crystal  symmetry  case  theory  remark  result
non-crystalline In-Ga oxide of metal composition In:Ga = 3:1  -  O atom (bonded to 2 In and 2 Ga at 1.84 to 2.36 Å), sample 6, generated by quenching, no defect introduced  DFT (r2SCAN)  such values missed their lab check; a learned potential made the glass  ¹⁷O quadrupolar coupling constant C_Q -2.61 MHz; quadrupolar asymmetry parameter η_Q 0.65
conversion of H2O and SiH2(OH)(GeH3) to SiH(OH)2(GeH3) and H2 in an aqueous medium  -  un-ionized molecules at 1 M in pure water, without explicit solvation  DLPNO-CCSD(T)/CBS//B3LYP-D4 plus ωB97M-V/SMD solvation  checked against only a few measurements  G(products) − G(reactants) at 25 °C -78.9 kJ/mol
HfZrO4  Pc  N on O's site next to W on Hf's site, an ordered alloy, in its lowest form at each charge  DFT (r2SCAN)  the supercell may bias an open shell's anisotropy; not checked against measurements  biaxial strain coefficient of the formation energy ((001) plane, tensile strain positive) in charge state -1, Fermi energy at the valence-band maximum 11 meV/%; strain derivative of the defect formation energy under uniaxial tension along [100], charge state -1, Fermi level at the VBM 34 meV/%
perovskite SrZrO3 with 1 W for Zr and 1 Sr vacancy in 8 formula units  -  lowest arrangement found, stress-free, space group P1, pseudocubic axes a ≤ b ≤ c, single domain at 0 K and fixed strain  DFT-PBEsol  the same calculation in r2SCAN+rVV10 missed its lab check; the cell is polar, so this may be a frozen ferroelectric's response  avg. static dielectric constant κ 47.6; zero-frequency relative permittivity along a 58.7; static permittivity ε_b 47.5; static ε_r along c 36.7
bare tetragonal SrTiO3(001), SrO-ended  -  ordered monolayer of the phosphonic acid C6H7O3P (R-PO(OH)2 → RPO3H* + H*, R = phenyl, H* on a surface anion)  BEEF-vdW on rev-vdW-DF2 geometries  not checked against measurements; a small difference, which magnifies errors; at one density or more, protons moved, so the layer isn't quite the equation's product  ΔE_rxn per additional molecule for a coverage change from 3.30 to 4.95 nm⁻² (exothermic if negative) -1.5 eV
CH3CH2I* → CH2CH2I* + H* on Mo(110) already carrying 10.7 × 10¹⁴ F adatoms/cm²  -  A = 1.12 nm²  rev-vdW-DF2  this method missed its lab check on clean surfaces' barriers; the layer rearranges into a higher form than its reference, and a lower one may exist; an adsorbed state may be short-lived; the layer has a lower arrangement that the search missed; the barrier may be too high, as the path starts above the reactants' lowest state  reverse barrier referenced to the products adsorbed separately 1.04 eV
vapor-phase ligand metathesis of SiCl2(CH2CH3)2 with Zn(C2H5)2 giving SiCl(CH2CH3)3 and Zn(C2H5)Cl  -  -  ωB97M-V//ωB97X-D3(BJ)  -  Eckart tunneling coefficient of the highest-lying transition state at 100 °C 1; Eckart tunneling coefficient of the highest-lying transition state at 200 °C 1; Eckart tunneling coefficient of the highest-lying transition state at 300 °C 1; Eckart tunneling coefficient of the highest-lying transition state at 400 °C 1
a free-standing (100) film of 6 cation layers cut from polar orthorhombic (Pca21) ZrO2  -  polar axis c, 1×2 cell, bare, doped with 1 Y for Zr and 1 interstitial H per 51 Å² cell, dopants in the second cation layer  r2SCAN+rVV10  not checked against measurements; the doped film is only metastable; includes a move of the H to the surface  average bond-vector distortion on doping, cation layer 1 counted from the dopant side 0.19 angstrom; average bond-vector distortion on doping, cation layer 2 counted from the dopant side 0.12 angstrom; average bond-vector distortion on doping, cation layer 3 counted from the dopant side 0.04 angstrom; average bond-vector distortion on doping, cation layer 4 counted from the dopant side 0.01 angstrom; average bond-vector distortion on doping, cation layer 5 counted from the dopant side 0.00 angstrom; average bond-vector distortion on doping, cation layer 6 counted from the dopant side 0.00 angstrom
*CHC(O)O → *CC(O)O + *H over Ir(100)  -  -  rev-vdW-DF2  not checked against measurements  reaction energy at infinite separation of the adsorbed species 0.23 eV
θ-TaN(0001), with a full layer of NH in the places of the next N  -  Ta atom (in Cl3H2NTa; bonded to N and 3 Cl, and to N of the surface) of the adsorbed product of the step N-TaCl4* + NH2 → N-TaCl3(NH2)* + Cl (earlier: TaCl5 binds at N-H and loses Cl as HCl), θ = 1.12 nm⁻²  r2SCAN ΔSCF on r2SCAN+rVV10 geometries  not checked against measurements; an idealized termination; the slab is probably too thin, so it may be 0.4 eV off; the product may have lower forms; less sure for a transition metal in a compound  Ta 4f7/2 BE shift from Ta with 5 bonded Cl neighbors in TaCl5 vapor (WF of the adsorbate-free surface added) -6.19 eV; Ta 4f7/2 binding-energy shift excluding final-state relaxation, with the pre-adsorption surface work function added (reference: Ta bonded to 5 Cl in gas-phase TaCl5) -3.23 eV; final-state (FS) term of the Ta 4f7/2 CLS (ref. Ta bound to 5 Cl in TaCl5 gas, adsorbate-free surface WF added) -2.96 eV
aluminum  Fm-3m  Si_Al-H_i pair, separated by 4.36 Å, 1 host atom adjacent to both, 4 Al around H, 108-site supercell  PBEsol on rescaled r2SCAN geometries  not checked against measurements  binding energy (positive for attraction) 0.006 eV
one F atom replacing one O atom in amorphous Ga-Zn oxide (Ga:Zn atomic ratio 1:2)  -  first shell of the O site before the defect is introduced: Ga at 1.77 Å, Zn at 1.90 and 1.96 Å  DD-PBE0  a learned potential made the glass; not checked against measurements; one site in one model  reaction energy E_r for occupying the vacant O site from ½F2 (charge state going from 0 to +1, electron chemical potential at the CBM, negative if downhill) -3.37 eV; reaction energy E_r for occupying the vacant O site from ½F2 (charge state going from +2 to +1, electron chemical potential at the CBM, negative if downhill) -6.00 eV
reactant complex (RC) for the ligand-exchange reaction TiH2I2 + BH3 → TiH3I + BH2I in the gas phase  -  spin-zero state  ωB97X-D3(BJ)  -  order of the additional hydrogen-boron bond between the two reacting species from Mayer analysis 0.68; q_Hirshfeld (first reactant fragment) 0.09 e
non-crystalline In-Zn oxide of metal composition In:Zn = 5:1  -  In atom (bonded to 5 O at 2.10 to 2.37 Å), sample 6, generated by quenching, no defect introduced  DFT (r2SCAN)  such values missed their lab check, which had only other elements; a learned potential made the glass  ¹¹⁵In C_Q 282 MHz; quadrupolar asymmetry parameter η_Q 0.83
hydroxyl-covered wurtzite-type ZnO(0001) bearing 5.6 bridge-bonded OH groups per square nanometer  -  surface O atom (bonded to H and 2 Zn; donating an H bond to O; 0.2 Å above the adsorbate-free surface's top heavy atom) beside the adsorbed product of the step OH* + HCOOH → O2CH* + H2O, θ = 0.92 nm⁻²  r2SCAN on r2SCAN+rVV10 geometries  the slab has an unscreened polarization field; the product may have lower forms  ground-state QTAIM charge of O -1.29 e; Bader charge of O with the core hole (hole charge included) -0.80 e
alpha-alumina  R-3c  interstitial Co atom, charge state +1, 2 unpaired electrons  DFT (r2SCAN)  -  distance between Co and its 6 nearest O neighbours 2.05 angstrom; Co–O bond-stretching force constant (6 nearest O neighbours) 7.4 eV/Å²; distance between Co and its 2 nearest Al neighbours 2.18 angstrom; Co–Al bond-stretching force constant (2 nearest Al neighbours) 9.9 eV/Å²
CuCl (110)  -  ligand transfer Cl* + Hdmae → dmae* + HCl (dmae = 2-dimethylaminoethoxide), which hands dmae to a top Cu atom (originally bonded to 3 Cl), cell area 1.60 nm²  rev-vdW-DF2//r2SCAN+rVV10  r2SCAN+rVV10 missed its lab check on barriers; a bond has opened before the start, over an unknown barrier; a lower path may exist; other bonds change too; the product has a lower form; the saddle may be that of another motion; the whole slab distorted, so it may not be the real surface  overall barrier including desorption (largest rise from any state to a later one) 1.98 eV
non-crystalline Ga-Zn oxide of metal composition Ga:Zn = 2:1  -  Ga atom (neighbours O at 1.82, 1.84, 1.84 and 1.90 Å; nearest metal Zn at 3.05 Å), sample 3, generated by quenching, no defect introduced  DFT (r2SCAN)  not checked against measurements; a learned potential made the glass  initial-state Ga 1s core-level binding energy shift relative to the Ga average in the defect-free film 0.03 eV
the aqueous cleavage of the Zr-O bond of Zr(OH)3-OSi(OH)3 (a cluster model of a silicate of Zr) by HF with H3O⁺  -  3 further explicit waters, etchant at 1 mol/L, its parts already together, a path on which the metal first binds the new group  LC-ωPBE-D3(BJ)/SMD//B3LYP-D4  this method missed its lab check; the metal has fewer neighbors than in many solids, so may react far more easily than its film; the metal may hold too few waters; ωB97M-V's barriers on metals are below measured ones; forms with a further bridge, which can be much lower, were left out  activation free energy at 25 °C (largest rise from the reactants or any earlier minimum) 58.6 kJ/mol; log10 of the per-bond transition state theory rate in s⁻¹ at 25 °C with 1 M preformed etchant complex 2.5
wurtzite AlN  P63mc  Ca on Al's site, charge 0, spin 1/2, about Cs symmetry, nucleus: Al with 4 N at 1.88 to 1.90 Å, 3.27 Å from the atom with the most spin  DD-PBE0 on HSE06 geometries  the isotropic part lacks core polarization  a_iso(²⁷Al) 0.54 MHz; ²⁷Al dipolar hyperfine coupling b (A_∥ = a_iso + 2b) 0.69 MHz
rutile germanium dioxide  P42/mnm  Tc substitutional on Ge, charge +1, spin 1, about C2h symmetry, nucleus: Ge with 6 O at 1.85 to 1.91 Å, 2.93 Å from the atom with the most spin, mean of 2 alike  PBEsol on HSE06 geometries  the ground state is unsure; the isotropic part lacks core polarization  a_iso(⁷³Ge) -21.3 MHz; b(⁷³Ge) (hyperfine tensor with A∥ = a + 2b) -0.54 MHz
bare (111)-oriented platinum surface  -  surface Pt atom (bonded to 9 Pt, and to N of the adsorbate; 0.2 Å above the adsorbate-free surface's top heavy atom) beside intact adsorbed SiMe3(NMe2), θ = 0.94 nm⁻²  PBEsol ΔSCF on r2SCAN+rVV10 geometries  its lab check passed, but had no case like this  E_B(Pt 4f7/2) (E_F = 0, calibrated to one experimental line) 71.06 eV; XPS chemical shift of Pt 4f7/2 from the substrate component -0.01 eV
GaN(10-10) (clean surface)  -  Al atom (in C4H10AlO; bonded to O and C, and to 2 N and Ga of the surface) of reacted AlMe2(OiPr) (split into C4H10AlO (on Ga and N) and CH3 (on Ga)), θ = 1.01 nm⁻²  HSE06 ΔSCF on r2SCAN+rVV10 geometries  not checked against measurements; other products may be lower  shift in aluminum 2p3/2 binding energy from that of aluminum bonded to O and 2 C in dimethylaluminium isopropoxide vapour -0.60 eV
TS of the ligand exchange IrF6(g) + In(CH3)3(g) → Ir(CH3)F5(g) + In(CH3)2F(g)  -  quartet path, step 2 of 2  ωB97X-D3(BJ)  -  scissile Ir–F bond distance 2.36 angstrom; Mayer bond order (MBO) of the Ir–F bond cleaved during the reaction 0.23; scissile In–C bond distance 4.45 angstrom; Mayer bond order (MBO) of the In–C bond cleaved during the reaction 0.00; Ir–C distance (bond formed in the reaction) 2.63 angstrom; bond order (Mayer) of the Ir–C bond formed on going from reactants to products 0.45